{"formula": "CrGeNbO6", "sg": "P42nm", "xc": "r2SCAN+U and HSE06", "remark": "signs depend on the cell's orientation", "piezoelectric polarisation per unit strain, e15 [C/m²]": 0.98, "piezoelectric polarisation per unit strain, e31 [C/m²]": 0.57, "piezoelectric polarisation per unit strain, e33 [C/m²]": 0.03}
{"formula": "BiFe2ScO6", "sg": "R3", "xc": "r2SCAN+U and HSE06", "remark": "signs depend on the cell's orientation", "piezoelectric polarisation per unit strain, e11 [C/m²]": 0.08, "piezoelectric polarisation per unit strain, e14 [C/m²]": 0.02, "piezoelectric polarisation per unit strain, e15 [C/m²]": 0.68, "piezoelectric polarisation per unit strain, e22 [C/m²]": 0.26, "piezoelectric polarisation per unit strain, e31 [C/m²]": 1.39, "piezoelectric polarisation per unit strain, e33 [C/m²]": 1.92}
{"formula": "SrCaLaSbO6", "sg": "Pc", "xc": "DFT-r2SCAN", "remark": "signs depend on the cell's orientation", "piezoelectric polarisation per unit strain, e11 [C/m²]": 0.24, "piezoelectric polarisation per unit strain, e12 [C/m²]": 0.07, "piezoelectric polarisation per unit strain, e13 [C/m²]": -0.04, "piezoelectric polarisation per unit strain, e15 [C/m²]": 0.20, "piezoelectric polarisation per unit strain, e24 [C/m²]": -0.21, "piezoelectric polarisation per unit strain, e26 [C/m²]": 0.02}
{"formula": "Li3Nb4O12", "sg": "P1", "xc": "r2SCAN and HSE06", "remark": "signs depend on the cell's orientation", "piezoelectric polarisation per unit strain, e31 [C/m²]": -0.32, "piezoelectric polarisation per unit strain, e32 [C/m²]": -0.21, "piezoelectric polarisation per unit strain, e33 [C/m²]": -1.81, "piezoelectric polarisation per unit strain, e34 [C/m²]": 0.06, "piezoelectric polarisation per unit strain, e35 [C/m²]": -0.42, "piezoelectric polarisation per unit strain, e36 [C/m²]": -0.35}
{"formula": "monoclinic AgAsS₃Zn", "sg": "#9", "xc": "DFT-r2SCAN", "remark": "signs depend on the cell's orientation", "piezoelectric polarisation per unit strain, e11 [C/m²]": 0.26, "piezoelectric polarisation per unit strain, e12 [C/m²]": -0.10, "piezoelectric polarisation per unit strain, e13 [C/m²]": -0.04, "piezoelectric polarisation per unit strain, e15 [C/m²]": 0.18, "piezoelectric polarisation per unit strain, e24 [C/m²]": 0.16, "piezoelectric polarisation per unit strain, e26 [C/m²]": 0.08}
{"formula": "rhombohedral Bi₂MgMnO₆", "sg": "#146", "xc": "r2SCAN+U and HSE06", "remark": "signs depend on the cell's orientation", "piezoelectric polarisation per unit strain, e11 [C/m²]": 0.71, "piezoelectric polarisation per unit strain, e14 [C/m²]": 0.75, "piezoelectric polarisation per unit strain, e15 [C/m²]": 2.85, "piezoelectric polarisation per unit strain, e22 [C/m²]": 1.34, "piezoelectric polarisation per unit strain, e31 [C/m²]": 1.94, "piezoelectric polarisation per unit strain, e33 [C/m²]": 3.11}
{"formula": "orthorhombic Cu₂Se₄SiZn", "sg": "#31", "xc": "DFT-r2SCAN", "remark": "signs depend on the cell's orientation", "piezoelectric polarisation per unit strain, e15 [C/m²]": 0.00, "piezoelectric polarisation per unit strain, e24 [C/m²]": -0.01, "piezoelectric polarisation per unit strain, e31 [C/m²]": -0.04, "piezoelectric polarisation per unit strain, e32 [C/m²]": -0.06, "piezoelectric polarisation per unit strain, e33 [C/m²]": 0.06}
{"formula": "hexagonal La₄MnOSe₆", "sg": "#186", "xc": "r2SCAN and HSE06", "remark": "signs depend on the cell's orientation", "piezoelectric polarisation per unit strain, e15 [C/m²]": -0.46, "piezoelectric polarisation per unit strain, e31 [C/m²]": -0.06, "piezoelectric polarisation per unit strain, e33 [C/m²]": -0.56}
{"formula": "SrGa2As2O7", "sg": "R32", "xc": "DFT-r2SCAN", "remark": "signs depend on the cell's orientation", "piezoelectric polarisation per unit strain, e11 [C/m²]": 0.13, "piezoelectric polarisation per unit strain, e14 [C/m²]": 0.04}
{"formula": "monoclinic AgAuBaSe₄Sn", "sg": "#5", "xc": "r2SCAN+rVV10 and r2SCAN", "remark": "signs depend on the cell's orientation", "piezoelectric polarisation per unit strain, e34 [C/m²]": 0.09, "piezoelectric polarisation per unit strain, e36 [C/m²]": 0.09}
{"formula": "monoclinic BaS₃V", "sg": "#9", "xc": "r2SCAN and HSE06", "remark": "signs depend on the cell's orientation", "piezoelectric polarisation per unit strain, e11 [C/m²]": -0.44, "piezoelectric polarisation per unit strain, e12 [C/m²]": -0.12, "piezoelectric polarisation per unit strain, e13 [C/m²]": -0.01, "piezoelectric polarisation per unit strain, e15 [C/m²]": 0.16, "piezoelectric polarisation per unit strain, e24 [C/m²]": -0.14, "piezoelectric polarisation per unit strain, e26 [C/m²]": 0.00}
{"formula": "tetragonal Hf₂Pt₄Sb₄Zr", "sg": "#121", "xc": "DFT-r2SCAN", "remark": "signs depend on the cell's orientation", "piezoelectric polarisation per unit strain, e14 [C/m²]": 0.04, "piezoelectric polarisation per unit strain, e36 [C/m²]": 0.07}
{"formula": "orthorhombic BaS₄SnZn", "sg": "#43", "xc": "r2SCAN+rVV10 and r2SCAN", "remark": "signs depend on the cell's orientation", "piezoelectric polarisation per unit strain, e15 [C/m²]": -0.03, "piezoelectric polarisation per unit strain, e24 [C/m²]": -0.01, "piezoelectric polarisation per unit strain, e31 [C/m²]": 0.06, "piezoelectric polarisation per unit strain, e32 [C/m²]": -0.01, "piezoelectric polarisation per unit strain, e33 [C/m²]": -0.03}
{"formula": "monoclinic Al₂CaMg₂N₄", "sg": "#8", "xc": "DFT-r2SCAN", "remark": "signs depend on the cell's orientation", "piezoelectric polarisation per unit strain, e11 [C/m²]": 0.97, "piezoelectric polarisation per unit strain, e12 [C/m²]": -0.35, "piezoelectric polarisation per unit strain, e13 [C/m²]": -0.73, "piezoelectric polarisation per unit strain, e15 [C/m²]": -0.70, "piezoelectric polarisation per unit strain, e24 [C/m²]": -0.32, "piezoelectric polarisation per unit strain, e26 [C/m²]": 0.15}
{"formula": "triclinic C₅H₈LiNO₄", "sg": "#1", "xc": "r2SCAN+rVV10 and r2SCAN", "remark": "signs depend on the cell's orientation", "piezoelectric polarisation per unit strain, e31 [C/m²]": 0.00, "piezoelectric polarisation per unit strain, e32 [C/m²]": -0.03, "piezoelectric polarisation per unit strain, e33 [C/m²]": 0.02, "piezoelectric polarisation per unit strain, e34 [C/m²]": 0.00, "piezoelectric polarisation per unit strain, e35 [C/m²]": 0.05, "piezoelectric polarisation per unit strain, e36 [C/m²]": -0.11}
{"formula": "tetragonal AlInMgTe₄", "sg": "#82", "xc": "r2SCAN+rVV10 and r2SCAN", "remark": "signs depend on the cell's orientation", "piezoelectric polarisation per unit strain, e14 [C/m²]": 0.11, "piezoelectric polarisation per unit strain, e15 [C/m²]": 0.02, "piezoelectric polarisation per unit strain, e31 [C/m²]": -0.01, "piezoelectric polarisation per unit strain, e36 [C/m²]": 0.15}